First-principles data

sX-LDA run on KMgCuSe2 (P2/c) finished: theoretical Eg = 3.05 eV
r2SCAN run on TeSe2, sheet finished: cell length a = 3.954 angstrom, z_max − z_min of the atomic positions = 3.305 angstrom
HSE06 run on CaNbO4 (P-1), (110) surface, 7.5 Å film finished: ionisation energy = 6.95 eV
SevenNet-l3i5 (machine-learned potential) run on Ca2Ni2Ge (C2/c) finished: Hill shear modulus = 28.27 GPa, modulus of elasticity (Hill average) = 74.01 GPa, VRH Poisson's ratio = 0.309, polycrystalline longitudinal elastic wave velocity vl = 4.688 km/s, speed of sound (shear waves, polycrystal) = 2.464 km/s, θD^el = 306.0 K
r2SCAN run on orthorhombic Ca2ZrO4 (Pbam, no. 55), (010)-oriented surface, slab thickness = 14.7 Å finished: EA = 1.16 eV
r2SCAN run on TiCoNiZn (F-43m), neutral Ti-on-Co antisite, 32-atom cell, from the pure elements (remark: doubtful) finished: E_f = -0.76 eV
r2SCAN run on tetragonal CoPt (P4/nmm, no. 129), (110)-oriented surface, slab thickness = 7.6 Å finished: electronic density of states near the Fermi level (within about 0.2 eV) = 0.923 states/eV per atom, spin polarization around the Fermi energy = -53.64 %, largest local magnetic moment (spin contribution) = 2.196 Bohr magnetons
HSE06 run on cubic NiSeS (P2_13, no. 198), (001)-oriented surface, slab thickness = 5.7 Å (remark: doubtful) finished: theoretical Eg = 1.22 eV